We ran r²SCAN on orthorhombic Y2TiO5 and found that its vibrational free energy F_vib at T = 50 K is 67 meV atom⁻¹, its vibrational free energy F_vib at T = 100 K is 65 meV atom⁻¹, its vibrational free energy F_vib at T = 200 K is 58 meV atom⁻¹, its vibrational free energy F_vib at T = 298 K is 42 meV atom⁻¹, its vibrational free energy F_vib at T = 600 K is -41 meV atom⁻¹ and its vibrational free energy F_vib at T = 1000 K is -207 meV atom⁻¹.

We ran r²SCAN on CuBC4N4 (space group P-43m) and found that its largest longitudinal component of the piezoelectric stress tensor in any direction is 0.12 C/m2, its maximum longitudinal piezoelectric coefficient d33* is 5.8 pC/N, its maximum shear piezoelectric coefficient d is 10.1 pC/N, its magnitude of the hydrostatic piezoelectric coefficient dh is 0.0 pC/N, its piezoelectric voltage constant g33 maximized over crystal orientation is 193 mV m/N and its square of the maximum thickness-mode electromechanical coupling factor is 0.6 %.

When cubic HgCd3Se4 (space group P-43m) is calculated with r2SCAN+rVV10, the vibrational free energy F_vib at T = 50 K is 20 meV atom⁻¹, the vibrational free energy F_vib at T = 100 K is 12 meV atom⁻¹, the vibrational free energy F_vib at T = 200 K is -18 meV atom⁻¹, the vibrational free energy F_vib at T = 298 K is -60 meV atom⁻¹, the vibrational free energy F_vib at T = 600 K is -230 meV atom⁻¹ and the vibrational free energy F_vib at T = 1000 K is -517 meV atom⁻¹.

We ran r²SCAN on CuGaTeS (space group Cc) (remark: signs depend on the cell's orientation) and found that its piezoelectric stress constant (e31) is 0.08 C/m2, its piezoelectric stress constant (e32) is -0.07 C/m2, its piezoelectric stress constant (e33) is 0.00 C/m2 and its piezoelectric stress constant (e35) is 0.00 C/m2.